Calculated properties

When Ta$_2$Nb$_2$GeSi (P4mm, No. 99) is calculated with SevenNet-0 (machine-learned potential) (remark: without LO-TO splitting), the highest-frequency Γ mode without LO–TO splitting is 334 1/cm. We ran HSE06+D3(BJ) on Ta2O5 (Pmmn) (remark: without LO-TO splitting) and found that its highest-frequency Γ mode without LO–TO splitting is 1035 1/cm. We ran GGA-PBEsol on SrTiSb (I4/mmm, No. 139) (remark: without LO-TO splitting) and found that its highest-frequency Γ mode without LO–TO splitting is 226 1/cm. When SbGaSO$_6$ (P312, No. 149) is calculated with GGA-PBEsol (remark: without LO-TO splitting), the highest-frequency Γ mode without LO–TO splitting is 708 1/cm. We ran GGA-PBEsol on MnGaSi (I4/mmm, No. 139) (ε$_{biax}$ = +1% in the (001) plane) (remark: without LO-TO splitting) and found that its highest-frequency Γ mode without LO–TO splitting is 457 1/cm. When TiCu$_4$Al$_3$ (I4/mmm, No. 139) is calculated with HSE06 hybrid DFT (remark: doubtful: it relaxed to a cell whose proportions differ from the given one's by over 8%; without LO-TO splitting), the highest-frequency Γ mode without LO–TO splitting is 306 1/cm. We ran GFN1-xTB (tight binding) on Ga$_5$BN$_6$ (P3m1, No. 156) (remark: without LO-TO splitting) and found that its highest-frequency Γ mode without LO–TO splitting is 984 1/cm. We ran HSE06 hybrid DFT on Cd$_5$STe$_4$ (I-4, No. 82) ([001], [110] shear strain component = +1.12%) (remark: without LO-TO splitting) and found that its highest-frequency Γ mode without LO–TO splitting is 250 1/cm. We ran PET-OMAD-S (machine-learned potential) on Ge$_2$Si$_3$C$_3$ (P3m1, No. 156) ([11-20], [1-100] shear strain component = +1.5%) (remark: without LO-TO splitting) and found that its highest-frequency Γ mode without LO–TO splitting is 795 1/cm. When Ga$_4$AlAs$_3$Sb$_2$ (R3m, No. 160) is calculated with GAM (remark: without LO-TO splitting), the highest-frequency Γ mode without LO–TO splitting is 330 1/cm. We ran HSE06 hybrid DFT on CrCu$_3$ (Pm-3m, No. 221) (remark: not the ground state; without LO-TO splitting) and found that its highest-frequency Γ mode without LO–TO splitting is 245 1/cm. When MgPb$_3$Sn$_2$Se$_6$ (P3m1, No. 156) ([11-20], [1-100] shear strain component = +5.4%) is calculated with PET-OMAD-S (machine-learned potential) (remark: without LO-TO splitting), the highest-frequency Γ mode without LO–TO splitting is 247 1/cm. We ran GGA-PBEsol on NaTlCdS$_2$ (C2/m, No. 12) (remark: without LO-TO splitting) and found that its highest-frequency Γ mode without LO–TO splitting is 252 1/cm. We ran HSE06 hybrid DFT on Na$_2$HgSiS$_4$ (I-42m, No. 121) (-4.5% [110] uniaxial strain, lateral dimensions fixed) (remark: without LO-TO splitting) and found that its highest-frequency Γ mode without LO–TO splitting is 559 1/cm. We ran AM05 on BaSrNb2O6 (Fm-3m) (at 10 GPa) (remark: without LO-TO splitting) and found that its highest-frequency Γ mode without LO–TO splitting is 807 1/cm. When NaLaHfO$_4$ (P4/nmm, No. 129) is calculated with r2SCAN meta-GGA (remark: without LO-TO splitting), the highest-frequency Γ mode without LO–TO splitting is 784 1/cm. We ran GGA-PBEsol on Cs$_3$NaMoWO$_8$ (P3m1, No. 156) (ε$_{biax}$ = +0.5% in the (0001) plane) (remark: without LO-TO splitting) and found that its highest-frequency Γ mode without LO–TO splitting is 924 1/cm. When NaH$_3$N$_3$C$_3$O$_3$Cl (R3m, No. 160) ((0001)-plane biaxial strain: -2.25%, cell clamped out of plane) is calculated with r2SCAN+D4 (remark: without LO-TO splitting), the highest-frequency Γ mode without LO–TO splitting is 3278 1/cm. We ran r2SCAN meta-GGA on W$_3$Mo$_5$ (Im-3m, No. 229) (remark: without LO-TO splitting) and found that its highest-frequency Γ mode without LO–TO splitting is 270 1/cm. We ran r2SCAN meta-GGA on LiCa$_2$AlO$_4$ (I-42m, No. 121) (remark: without LO-TO splitting) and found that its highest-frequency Γ mode without LO–TO splitting is 672 1/cm. When BeAgVO$_4$ (I-4, No. 82) is calculated with GGA-PBEsol (remark: without LO-TO splitting), the highest-frequency Γ mode without LO–TO splitting is 875 1/cm. We ran r2SCAN meta-GGA on Ta$_2$P$_3$ (P-6m2, No. 187) (keeping the Mo$_2$P$_3$ lattice) (remark: without LO-TO splitting) and found that its highest-frequency Γ mode without LO–TO splitting is 644 1/cm. When LiNi$_2$Au$_9$ (P-3m1, No. 164) is calculated with GGA-PBEsol (remark: without LO-TO splitting), the highest-frequency Γ mode without LO–TO splitting is 316 1/cm. When Sr$_2$MnO$_2$Cl$_2$ (I4/mmm, No. 139) (+1.6% [001] uniaxial strain, lateral dimensions fixed) is calculated with r2SCAN meta-GGA (remark: without LO-TO splitting), the highest-frequency Γ mode without LO–TO splitting is 491 1/cm.